First-principles data

| compound | space group | case | method | result |
|---|---|---|---|---|
| Cs2ClBr | P4/mmm | +3.6% biaxial strain in the (001) plane, other dimensions held | DFT (PBEsol) | mean distance to the nearest neighbour 3.667 Å; shortest distance from Cs to its first shell of neighbours 3.648 Å; longest distance from Cs to its first shell of neighbours 4.303 Å |
| BiInSe2Te | - | ultrathin sheet | DFT (PBEsol) | mean distance to the nearest neighbour 2.832 Å; height between the outermost atoms 6.949 Å; lattice constant a 4.117 Å; mean distance from the In site to its 6 nearest neighbours 2.893 Å |
| VO2(B) | - | [010]–[001] shear strain: +5.4% | DFT (PBEsol) | mean distance to the nearest neighbour 1.803 Å; shortest distance from O to its first shell of neighbours 1.702 Å; longest distance from O to its first shell of neighbours 2.234 Å |
| Ti2IrPtSi4 | Pm | [010]–[100] shear strain: +2.25% | DFT (PBEsol) | mean distance to the nearest neighbour 2.392 Å; shortest distance from Ir to its first shell of neighbours 2.396 Å; longest distance from Ir to its first shell of neighbours 2.606 Å |
| Na5Cl3Br2 | Immm | on the lattice of Ag5Cl3Br2 | DFT (PBEsol) | mean distance to the nearest neighbour 2.730 Å; mean distance from the Na site to its 6 nearest neighbours 2.773 Å |
| BiTeCl | - | ultrathin sheet, +1.6% uniaxial strain along the shortest lattice vector, other dimensions fixed | DFT (PBEsol) | mean distance to the nearest neighbour 2.946 Å; height between the outermost atoms 3.333 Å; shortest distance from Te to its first shell of neighbours 3.011 Å; longest distance from Te to its first shell of neighbours 3.019 Å |
| Sn3Ge2C | P3m1 | -3.6% equibiaxial strain in (0001), other strain components zero | rev-vdW-DF2 | mean distance to the nearest neighbour 2.355 Å; shortest distance from Ge to its first shell of neighbours 1.909 Å; longest distance from Ge to its first shell of neighbours 2.778 Å |
| Nb2CoNiSi2 | R-3m | keeping the W2CoNiSi2 lattice | DFT (PBEsol) | mean distance to the nearest neighbour 2.410 Å; mean distance from the Nb site to its 10 nearest neighbours 2.659 Å |
| Na2ReMoO6 | R-3 | [1-100]–[0001] shear strain: +2.4% | DFT (PBE) | mean distance to the nearest neighbour 2.076 Å; shortest distance from Re to its first shell of neighbours 1.926 Å; longest distance from Re to its first shell of neighbours 1.951 Å |
| corundum-type In2O3 | R-3c | +2% equibiaxial strain in (0001), other strain components zero | DFT (PBE) | mean distance to the nearest neighbour 2.192 Å; shortest distance from O to its first shell of neighbours 2.192 Å; longest distance from O to its first shell of neighbours 2.317 Å |
| InAlN2 | P3m1 | +1% biaxial strain in the (0001) plane, other dimensions held | DFT (PBEsol) | mean distance to the nearest neighbour 1.964 Å; shortest distance from N to its first shell of neighbours 1.874 Å; longest distance from N to its first shell of neighbours 2.188 Å |
| Re2SSe3 | - | sheet | DFT (PBEsol) | mean distance to the nearest neighbour 2.440 Å; height between the outermost atoms 3.554 Å; lattice constant a 3.085 Å; lattice constant b 5.816 Å; mean distance from the Re site to its 6 nearest neighbours 2.498 Å |
| WMoSe4 | P-6m2 | -3.6% biaxial strain in the (0001) plane, other dimensions held | rev-vdW-DF2 | mean distance to the nearest neighbour 2.521 Å; shortest distance from Se to its first shell of neighbours 2.516 Å; longest distance from Se to its first shell of neighbours 2.525 Å |
| SnS | Pnma | +3% equibiaxial strain in (100), other strain components zero | DFT (PBEsol) | mean distance to the nearest neighbour 2.633 Å; shortest distance from S to its first shell of neighbours 2.633 Å; longest distance from S to its first shell of neighbours 2.692 Å |
| Hg2TeS | P-4m2 | keeping the Cd2TeS lattice | DFT (PBEsol) | mean distance to the nearest neighbour 2.615 Å; mean distance from the Hg site to its 4 nearest neighbours 2.663 Å |
| Pb3F5I | Cmc21 | [010]–[100] shear strain: +3.6% | DFT (r2SCAN) | mean distance to the nearest neighbour 2.487 Å; shortest distance from Pb to its first shell of neighbours 2.311 Å; longest distance from Pb to its first shell of neighbours 2.990 Å |
| TaW2Mo2C5 | P3m1 | +4.5% shear strain between [0001] and [1-100] | DFT (r2SCAN) | mean distance to the nearest neighbour 2.158 Å; shortest distance from Ta to its first shell of neighbours 2.193 Å; longest distance from Ta to its first shell of neighbours 2.352 Å |
| Sn2Si3 | R3m | keeping the Ge2Si3 lattice | DFT (PBE) | mean distance to the nearest neighbour 2.367 Å; mean distance from the Sn site to its 4 nearest neighbours 2.536 Å |
| TiSeTe | - | ultrathin sheet, keeping the HfSeTe lattice | DFT (PBEsol) | mean distance to the nearest neighbour 2.636 Å; height between the outermost atoms 3.066 Å; mean distance from the Ti site to its 6 nearest neighbours 2.681 Å |
| Ti2Nb2CoRu3 | Fmmm | -2.25% biaxial strain in the (100) plane, other dimensions held | DFT (PBEsol) | mean distance to the nearest neighbour 2.613 Å; shortest distance from Nb to its first shell of neighbours 2.613 Å; longest distance from Nb to its first shell of neighbours 2.628 Å |
| Co3Ag | Imm2 | [001]–[010] shear strain: +1.5% | DFT (PBEsol) | mean distance to the nearest neighbour 2.425 Å; shortest distance from Ag to its first shell of neighbours 2.566 Å; longest distance from Ag to its first shell of neighbours 2.760 Å |
| ZrNbCrN3 | Imm2 | -2.25% equibiaxial strain in (001), other strain components zero | DFT (PBEsol) | mean distance to the nearest neighbour 2.090 Å; shortest distance from Nb to its first shell of neighbours 2.110 Å; longest distance from Nb to its first shell of neighbours 2.233 Å |
| ZnRh2O4 spinel | - | +2% equibiaxial strain in (001), other strain components zero | DFT (PBE) | mean distance to the nearest neighbour 2.074 Å; shortest distance from Rh to its first shell of neighbours 2.078 Å; longest distance from Rh to its first shell of neighbours 2.086 Å |
| Li3SbO4 | I4/mmm | +2.4% equibiaxial strain in (001), other strain components zero | DFT (PBEsol) | mean distance to the nearest neighbour 2.043 Å; shortest distance from Sb to its first shell of neighbours 1.910 Å; longest distance from Sb to its first shell of neighbours 2.118 Å |